DFT-HSE06 run on Ba2LaNbO6 in P21/c, neutral Ba vacancy, 40-atom cell (remark: doubtful) finished: M_tot per cell = 2 μB
DFT-PBEsol run on TiSnPt2Se8, Fe substituting for Pt (site 1 of 2) in a sheet, 1 in 6 (remark: doubtful: the moment doesn't fit the electron count, so bands are partly filled on this k-mesh) finished: M_tot per cell = 0.871 μB, largest on-site spin moment = 0.671 μB
DFT-r2SCAN run on LiSr3Be3B3O9F4 in R3m, No. 160, S_F defect (3-fold site), 1 in 8 finished: M_tot per cell = 1 μB, largest on-site spin moment = 0.413 μB
DFT-r2SCAN run on NaFeSe2O8 in C2/m, No. 12, H_O defect (site 3 of 3), 1 in 24 finished: M_tot per cell = 14 μB, largest on-site spin moment = 3.943 μB
r2SCAN+rVV10 run on hafnium zirconium oxide (HfZrO4) in I41md, No. 109, Bi_Hf defect, 1 in 4 finished: M_tot per cell = 1 μB, largest on-site spin moment = 0.158 μB
optB88-vdW run on MnGeO3 in C2/c, No. 15, Bi_Ge defect, 1 in 8 (remark: not the ground state) finished: M_tot per cell = 39 μB, largest on-site spin moment = 4.558 μB
DFT-PBEsol run on SiC2N4 in Pn-3m, No. 224, Li_C defect, 1 in 16 finished: M_tot per cell = 3 μB, largest on-site spin moment = 0.862 μB
DD-r2SCANH run on NiAs-type BaO in P63/mmc, Br substituting for O, 6.25% Br (remark: doubtful) finished: M_tot per cell = 0.250 μB, largest on-site spin moment = 0.004 μB